According to DFT (r2SCAN), a sheet of Hg6TeS3Se2 (remark: doubtful) has an ionization energy of 5.4 eV.
At the MS2 level, a 2D slab of ordered NaBr0.5I0.5 (remark: doubtful) shows an ionization energy of 6.4 eV.
At the r2SCAN+rVV10 level, a 2D slab of VCl3 shows an ionization energy of 6.6 eV.
At the HSE06+D3(BJ) level, a 2D slab of Ga4TeSeS2 (+1.5% uniaxial strain along the shortest lattice vector) (remark: doubtful) shows an ionization energy of 6.2 eV.
At the DFT (r2SCAN) level, a 2D slab of Zr3TeSeS4 shows an ionization energy of 6.2 eV.
According to DFT (LDA), a 2D slab of ordered PbS0.5Se0.5 (remark: doubtful) has an ionization energy of 4.5 eV.
At the DFT-PBEsol level, a sheet of CrOCl (+1% uniaxial strain in its plane, at right angles to a shortest lattice vector) shows an ionization energy of 5.6 eV.
According to vdW-DF-cx, a 2D slab of CdSn5O6 (remark: doubtful) has an ionization energy of 4.9 eV.
According to HSEsol, a sheet of SnSiS2Se2 has an ionization energy of 6.6 eV.
At the rMS-RPBEl level, a sheet of Pb2SeTe (remark: doubtful) shows an ionization energy of 4.2 eV.
According to HSE12, a sheet of Sn2SeTe (-1.2% biaxial strain in its plane) has an ionization energy of 4.1 eV.
According to DFT-PBEsol, a 2D slab of YI3 has an ionization energy of 5.8 eV.
At the DFT-PBEsol level, a 2D slab of NiCl2 shows an ionization energy of 6.3 eV.
At the WC level, a 2D slab of InBr3 shows an ionization energy of 7.3 eV.
According to HSEsol, a 2D slab of AuF (keeping the TlF lattice) has an ionization energy of 8.0 eV.
According to hybrid DFT (HSE06), a 2D slab of NpSO5 (strained +3.6% along both in-plane axes) has an ionization energy of 8.5 eV.